Computed values

wurtzite-type Al0.67Sc0.33N(0001) capacitor with Ti-terminated TiN(111) electrodes at zero bias, 8 cation planes thick, ordered alloy with zigzag chains of the rarer cation, rock-salt TiN strained to fit the film, abrupt single-domain model, with Pt in place of the metal of the electrode's first plane at its top interface, polarized toward the top interface / HSE06 band edges on the r2SCAN+rVV10 line-up (remark: this method missed its lab check; the electrode is strained by up to 5.6%; an electrode reconstructed) / electron Schottky barrier height with polarization pointing away from the interface: 1.03 eV / electron SBH at the interface on the head side of the polarization vector: 2.67 eV / EF − EV at the interface that the polarisation points away from: 3.26 eV / hole Schottky barrier height with polarization pointing toward the interface: 1.61 eV
Pt(PF3)2 on PtSi(011) (axes b < a < c), Si termination, precovered with 10.1 Si per nm², 1.58 nm² cell / rev-vdW-DF2 / Bader charge on the adsorbate (net): -0.83 e / work function shift upon adsorption: 0.13 eV / upper end of the adsorbate's harmonic vibrational spectrum: 853 cm^-1
a-InGaZnO (In:Ga:Zn = 1:4:1), O atom (bonded to 1 In, 1 Ga and 1 Zn; 3.44 Å from the defect) at an O vacancy with one H 2.0 Å away (charge -1; as H on metal; the missing O was bonded to 1 In and 2 Ga; the metals nearest to the vacant site are Ga at 1.5 Å, In at 1.6 Å, Ga at 2.3 Å, Ga at 3.3 Å and Zn at 3.6 Å) / HSE06 on r2SCAN geometries (remark: such values missed their lab check; a learned potential made the glass; metals trap two of the electrons, and in HSE06 such forms are almost never as stable as charge +1) / C_Q (e²qQ/h) of ¹⁷O: 4.06 MHz
m-HfO2, Ba(Hf)-H(i) associate, net spin 1 μB at charge -2 and 0 μB at charge -3 / HSE06 (remark: one charge is never the lowest (negative U)) / ΔQ (-2/-3): 4.03 amu^½ Å / maximum atomic displacement between charge states -2 and -3: 0.36 angstrom
clean Si(111)-(2×2) adatom–rest-atom surface, surface Si atom (bonded to 4 Si, and to S of the adsorbate; level with the adsorbate-free surface's top heavy atom) beside intact adsorbed EtSH, coverage 0.65 per nm² / r2SCAN+rVV10 (remark: the real surface's full reconstruction is left out; at best metastable, as a reacted form is lower) / shortest Si–Si bond: 2.44 angstrom / largest bond length d(Si–Si): 2.48 angstrom / length of the Si-S bond to the adsorbed species: 2.49 angstrom
dissociation of adsorbed RhH(CO)4 into adsorbed Rh(CO)4 and H on CO-precovered Rh(111) (7.9 CO per nm²), 1.01 nm² cell / RPBE//rev-vdW-DF2 (remark: only an estimate, as no saddle converged) / TS energy vs. gas-phase reactant: 0.13 eV
gaseous La(OAc)3, name: tris(acetato)lanthanum / G0W0@ωB97X-D3(BJ)//ωB97X-D3(BJ) (remark: not checked against measurements) / ionization energy of occupied level 7, counted from the highest, degenerate levels grouped: 16.0 eV / ionization energy of occupied level 8, counted from the highest, degenerate levels grouped: 16.0 eV / ionization energy of occupied level 9, counted from the highest, degenerate levels grouped: 16.1 eV / ionization energy of occupied level 10, counted from the highest, degenerate levels grouped: 16.4 eV / ionization energy of occupied level 11, counted from the highest, degenerate levels grouped: 18.2 eV / ionization energy of occupied level 12, counted from the highest, degenerate levels grouped: 24.0 eV
amorphous In-Ga mixed oxide with a molar In-to-Ga ratio of 1:2, O atom (bonded to 3 Ga at 1.87 to 1.92 Å), defect-free, quenched sample 4 / HSE06 on r2SCAN geometries (remark: such values missed their lab check; a learned potential made the glass) / C_Q (e²qQ/h) of ¹⁷O: 5.63 MHz
bare monoclinic ZrO2(-111), C atom (in C12H10Co2O6; bonded to O, C and 2 Co) of reacted dicobalt hexacarbonyl tert-butylacetylene (rearranged), coverage 0.75 per nm² / r2SCAN ΔSCF on r2SCAN+rVV10 geometries (remark: its lab check passed, but had no case like this; other products may be lower; less sure, as electrons probably drifted into a level that the hole pulls down) / EB(C 1s) (adsorbate-free surface E_vac = 0, calibrated to one experimental line): 291.67 eV
β-Si3N4 (0001) slab with 6.0 surface NH2 and 6.0 surface NH per square nanometer, etch step (*N)SiF3 + HF(g) + H2O(g) → *NH + H2O(g) + SiF4(g) (HF breaking the last Si-N back bond, with H2O as the proton's relay; once the site has reacted with 2 HF; the site also has a dative bond), 1.50 nm² cell / r2SCAN+rVV10 (remark: a proton is already shared or passed in the adsorbed state; the reference surface relaxed to a lower form) / zero-point correction to the co-adsorption energy of both molecules before reaction: 0.20 eV
hydroxylated α-cristobalite SiO2(101) with 4.9 single silanols per nm², reaction O-Sc(C5H5)2* + O3 → O-Sc(C5H5)(C5H5O3)* (oxidant's insertion; following O-H* + ScCp3 → O-Sc(C5H5)2* + CpH; the grafted Sc is bonded to one O and one OH of the surface), 1.63 nm² cell / r2SCAN+rVV10 / TS bond distance C-O, shorter of the two bonds formed in the reaction: 1.71 angstrom / TS bond distance C-O, longer of the two bonds formed in the reaction: 2.66 angstrom / lower limit of the transition-state imaginary frequency: 232 cm^-1
amorphous InGaZnO4 with 6.9 OH per nm², band of the symmetric C-H stretch of CH3 bonded to C (3 modes per cell) at the reacting site before the step O-SiH2(NHtBu)* + H2O → O-SiH2(OH)* + tBuNH2 (earlier: SiH2(NHtBu)2 binds at O-H and loses NHtBu as tBuNH2), 1.2 nm² cell / PBEsol (remark: one small patch, and a learned potential made the glass) / ⟨d⟩ of the stretching bonds: 1.105 angstrom
sapphire (Al2O3), Zn(Al)-H(i) associate, charge +1, spin 1/2, about C1 symmetry, nucleus: Al with 6 O at 1.82 to 1.98 Å, 1.89 Å from the atom with the most spin / DD-PBE0 on HSE06 geometries (remark: the isotropic part lacks core polarization) / a_iso(²⁷Al): -24.9 MHz / ²⁷Al anisotropic hyperfine constant b (A∥ = a + 2b): 1.08 MHz
Ti3SiC2 (P63/mmc), Ir migration by the vacancy mechanism, on Si's site, paired with a vacancy of Si / optB86b-vdW on r2SCAN geometries (remark: not checked against measurements; the host rearranges differently round the pair and the lone vacancy) / vacancy–solute binding energy, positive for attraction: 0.08 eV
O monovacancy near the interface of Al2O3-capped, In-terminated InAs(001), 1.1 Å into the amorphous Al2O3 from interface 2, the lower cation-terminated (001) face of InAs against Al2O3, at a site bonded to 2 Al + 1 In / HSE06 (remark: one site in one model) / total spin magnetisation in charge state 0: 0.00 Bohr magnetons / minimum cross-vacancy Al-In distance, q = 0: 2.75 angstrom
the reaction Co(iPr-amd)2(g) + 3/2 chd(g) → Co(s) + 21/2 C2H4(g) + 4 HCN(g), chd: 1,3-cyclohexadiene, iPr-amd: N,N'-diisopropylacetamidinate / ωB97M-V with measured sublimation enthalpies (remark: this method missed its lab check) / reaction enthalpy at 298 K: 11.21 eV